DFT results

| compound | space group | functional | main peak of electron energy loss by TDDFT [eV] |
|---|---|---|---|
| RhIr | P4/mmm | time-dependent LDA | 33.1 |